First-principles data

crystal, symmetry, system, method, remark, result
CH3C(CH2)NC(CH3)NCH(CH2)CH2_ads → CH2CH(CH2)NC(CH3)NC(CH2)CH2_ads + H_ads on aluminum-terminated NiAl(100), -, -, r2SCAN+rVV10//rev-vdW-DF2, the same calculation in rev-vdW-DF2 missed its lab check, activation energy (Ea) relative to the adsorbed reactant state 0.73 eV
Mo3Si, Pm-3n, "La impurity, chemical-potential range limited by precipitation of the pure elements or by vacancies forming spontaneously, without other compounds as competing phases", r2SCAN, this method missed its lab check, "activation energy for Mo-vacancy-mediated diffusion at equilibrium under Mo-rich conditions, referenced to the most stable site 4.05 eV; Si-rich equilibrium activation enthalpy of diffusion via V_Mo, with its most stable site as the zero of energy 3.60 eV"
"fluorinated wurtzite ZnO(10-10), with 11.9 F per nm²", -, "F atom (bonded to 2 Zn of the surface) of reacted F2 (split into 2 × F (on Zn)), coverage 0.75 per nm²", HSE06 ΔSCF on r2SCAN+rVV10 geometries, "its lab check passed, but had no case like this; the surface is metastable, as it has a lower form; other products may be lower", BE(F 1s) relative to E_vac of the surface prior to adsorption (single-line experimental calibration) 691.48 eV
an N vacancy with added H near the interface of Si3N4 on the polar faces of Al0.25Ga0.75N, -, "1.4 Å into the amorphous Si3N4 from interface 2, the N face, (000-1), of Al0.25Ga0.75N against Si3N4", HSE06, one site in one model, "total spin moment in charge state 0 0.00 μ_B; minimum bond length at the H atom (H–Si bond), charge state 0 1.472 angstrom; IAO charge of the H atom, charge state 0 -0.21 e"
wurtzite AlN, P63mc, "Si on Al's site next to a vacancy of N, charge -3, spin 1/2, about Cs symmetry, nucleus: Al with 3 N at 1.91 to 1.93 Å and 1 Si at 2.33 Å, 2.33 Å from the atom with the most spin, mean of 2 alike", PBEsol on HSE06 geometries, -, quadrupole coupling constant CQ(²⁷Al) -6.68 MHz; atomic spin population (Voronoi partitioning) 0.098 electrons
the reaction Hf(NH2)Cl2* → Hf(NH)Cl2* + H* on Hf/N-terminated HfN(100), -, -, RPBE//rev-vdW-DF2, "the barrier may be too low, as DFT didn't follow the whole path", activation energy (Ea) relative to the adsorbed reactant state 0.69 eV
interstitial H in amorphous In-Ga-Sn oxide (In:Ga:Sn = 4:1:1), -, mean over sites, HSE06 + transition-state theory with r2SCAN prefactors, a learned potential made the glass; not checked against measurements, "log10 of the proton hop rate (s⁻¹) to another O, lowest-barrier hop, charge state +1, 100 °C 3.2; log10 of the proton hop rate (s⁻¹) to another O, lowest-barrier hop, charge state +1, 250 °C 6.1; log10 of the proton hop rate (s⁻¹) to another O, lowest-barrier hop, charge state +1, 400 °C 7.7"
nonpolar o-phase (Pbcn) ZrO2 (100) film with 6 layers of metal ions and vacuum on both sides, -, "indexed with a = 5.0 Å, b = 5.6 Å, c = 5.2 Å, slab cell relaxed in plane, per-area values normalized to the as-cut area, no adsorbates", HSE06 on r2SCAN+rVV10 geometries, "not checked against measurements; the Pbcn crystal isn't quite a minimum; the film left that phase as it relaxed, and what it became depends on the search; the k-mesh can miss a band edge", mean IE of the two faces 8.27 eV; Eea averaged over the two sides 3.26 eV
reaction Rh(C2H4)2(acac)* + O* → Rh(C2H4)2* + CH3C(O)2CHC(CH3)O* on Rh(211) precovered with 7.9 O per nm², -, "1.78 nm² cell, acac: acetylacetonate", harmonic transition-state theory on RPBE//rev-vdW-DF2, "the surface itself rearranges; the layer rearranges into a higher form than its reference, and a lower one may exist; the barrier may be too high, as the path starts above the reactants' lowest state; only an estimate, as no saddle converged; may be too fast, as any rise to the separated fragments isn't counted", "log10 k_fwd (s⁻¹ per site, unit coverages) at 200 °C -29.6; log10 k_fwd (s⁻¹ per site, unit coverages) at 300 °C -22.2; log10 k_fwd (s⁻¹ per site, unit coverages) at 400 °C -16.9"
ordered Hf0.5Zr0.5O2, Pc, "W dopant on a Hf site next to a Sc dopant on a Hf site, polar orthorhombic phase, Hf and Zr in alternate (001) planes, charge 0, spin 1/2, about C1 symmetry, nucleus: W with 7 O at 1.94 to 2.23 Å, part of the defect and with the most spin", PBEsol on HSE06 geometries, "transition-metal guests' couplings missed their lab check; the orbital term is left out, and may be large; the isotropic part lacks core polarization", axial part b of the tungsten-183 hyperfine interaction (A∥ = a_iso + 2b) -33.2 MHz
pristine Al(110) after an uptake of 8.9 Br atoms nm⁻², -, "recoil ejection of Br from the surface, 0.90 nm² slab at 0 K, outermost Br with 1 bond to substrate Al, launched at 2.707 eV along the outward normal, single run", r2SCAN molecular dynamics, -, off-normal angle of the Br3Al trajectory as it gets clear of the surface 29 degrees; E∥ of Br3Al as it clears the surface 0.03 eV; rotation-vibration kinetic energy of the Br3Al fragment as it breaks free of the surface 0.71 eV; Ek(slab) when the Br3Al gets clear of the surface 0.47 eV; maximum atomic displacement in the slab as the Br3Al clears the surface 1.06 angstrom
GeH4 adsorbed on bare rutile TiO2(110), -, "coverage 0.87 per nm², intact", ωB97M-V//r2SCAN+rVV10, "not checked against measurements; depends on the slab's thickness; at best metastable, as a reacted form is lower in r2SCAN+rVV10", Ead (negative values indicate attraction to the surface) -0.51 eV